Computed values

## Al_Hf in the TaN(001)/m-HfO2(001)/TaN(001) stack, 3.2 Å from the electrode's outer plane at interface 1, in the monoclinic HfO2, at a site bonded to 1 N + 6 O, 7.5×10¹³ per cm²
DFT (r2SCAN) results
remark: one site in one model; the defect moves or rebonds away from this site; includes another atom's leaving its site; includes a wider rearrangement of the stack; only its sign was checked against measurements
change in n-type Schottky barrier height, ΔSBH_n (positive with rising EWF): 0.10 eV

## antipolar Pbca phase of HfO2 with In substituted on 6.25% of the cation sites and 1.56% of the O sites vacant for charge compensation, no applied stress, one SQS realization with cell contents Hf30In2O63
HSE06 on r2SCAN+rVV10 geometries results
remark: not checked against measurements
relative energy (polar Pca2_1 phase = 0): -7.4 meV per formula unit

## non-crystalline InGaZnO4, O atom (neighbours Ga at 2.03 Å (which has 5 O), In at 2.04 Å (4 O), In at 2.22 Å (6 O); 2.34 Å from the defect) at an O vacancy (charge +2; the missing O was bonded to 2 In and 1 Ga; nearest metals In at 2.3 Å, In at 2.5 Å, Ga at 3.0 Å, In at 3.2 Å and Ga at 3.4 Å)
LAK with a full core hole on r2SCAN geometries results
remark: such values missed their lab check; a learned potential made the glass
O K-edge XANES onset shift (same atom, with defect minus without): -0.82 eV
ΔE_centroid (O K-edge XAS, relative to the same atom without the defect): -0.62 eV

## w-indium mononitride, Al substitutional on In (Al(In))
hybrid DFT (HSE06) results
shortest Al–N separation, defect charge 0: 1.94 Å
magnitude of the Al displacement from its lattice site for defect charge 0: 0.01 Å

## pair of neutral Fe and Ag atoms in vacuum, lowest electronic state found, relative to the separated-atom limit
scalar-relativistic r2SCAN results
remark: not checked against measurements
pair potential V(r) at r = 0.3 Å: 7849.4 eV
pair potential V(r) at r = 0.35 Å: 5275.8 eV
pair potential V(r) at r = 0.4 Å: 3669.0 eV
pair potential V(r) at r = 0.45 Å: 2634.2 eV
pair potential V(r) at r = 0.5 Å: 1940.5 eV
pair potential V(r) at r = 0.6 Å: 1033.3 eV

## wurtzite aluminium nitride (P63mc), C substitutional on N (C(N)), charge +2, spin 1/2, about Cs symmetry, nucleus: Al with 3 N at 1.85 to 1.88 Å and 1 C at 1.95 Å, 1.95 Å from the atom with the most spin
hybrid DFT (HSE06) results
remark: this charge is never the stable one; the ground state is unsure; the isotropic part lacks core polarization
isotropic component of the aluminum-27 hyperfine interaction: -21.2 MHz
²⁷Al anisotropic hyperfine constant b (A∥ = a + 2b): -0.37 MHz

## gaseous LaO, name: lanthanum monoxide
B2GP-PLYP-D3(BJ)//ωB97X-D3(BJ) results
remark: not checked against measurements; the ion may have a lower form
adiabatic EA: 0.94 eV
anion vertical electron detachment energy (VEDE): 1.00 eV

## wurtzite AlN co-doped with Ca (8.33% of cation sites) and Zr (8.33% of cation sites), stress-free, Al40Ca4Zr4N48 SQS supercell, one configuration, monodomain
hybrid DFT (HSE06) results
remark: not checked against measurements
stiffness tensor element c11: 328 GPa
stiffness tensor element c12: 138 GPa
stiffness tensor element c13: 118 GPa
stiffness tensor element c33: 285 GPa
stiffness tensor element c44: 101 GPa

## substitutional Sb at a lattice site 4.0 Å below the stepped Mo(321) surface
RPBE on rescaled rev-vdW-DF2 geometries results
remark: the same calculation in rev-vdW-DF2 missed its lab check on pure metals
substitution energy of Sb for Mo (Sb referenced to gas-phase SbH3 minus 3/2 H2, Mo to solid Mo): -0.08 eV

## reactant complex of the gas-phase protolysis Ir(Me-amd)(CO)2 + N2H4 → Ir(NH2NH)(CO)2 + HMe-amd, singlet; HMe-amd: N,N'-dimethylacetamidine, Me-amd: N,N'-dimethylacetamidinate
PBE0-D3(BJ)//ωB97X-D3(BJ) results
remark: not checked against measurements
H(298 K) − ΣH(free reactants, 298 K): -24.7 kJ mol⁻¹

## the gas-phase ligand exchange Al(CH3)2Cl + AlCl3 → Al(CH3)Cl2 + Al(CH3)Cl2
ωB97X-D3(BJ) results
newly formed Al–Cl bond distance in the product: 2.09 Å
Al–Cl Mayer bond order in the product (new bond): 1.21
newly formed Al–C bond distance in the product: 1.93 Å
Al–C Mayer bond order in the product (new bond): 1.13
Hirshfeld (stockholder) charge of aluminum in the product: 0.56 e

## α-cristobalite SiO2(101) with 4.9 single silanols per nm², reaction O-SiMe2(NMe2)* + O3 → O-SiMe(NMe2)(CH2-OOOH)* (oxidant's insertion; following O-H* + SiMe2(NMe2)2 → O-SiMe2(NMe2)* + HNMe2; the grafted Si is bonded to one O of the surface), 1.63 nm² cell
transition-state theory on RPBE//r2SCAN+rVV10 results
remark: not checked against measurements; one determinant describes ozone poorly
log₁₀ of the rate of crossing the barrier from the gas, per free site, in s⁻¹, at p = 1 Torr and T = 100 °C: -9.6
log₁₀ of the rate of crossing the barrier from the gas, per free site, in s⁻¹, at p = 1 Torr and T = 200 °C: -7.0
log₁₀ of the rate of crossing the barrier from the gas, per free site, in s⁻¹, at p = 1 Torr and T = 300 °C: -5.4
log₁₀ of the rate of crossing the barrier from the gas, per free site, in s⁻¹, at p = 1 Torr and T = 400 °C: -4.2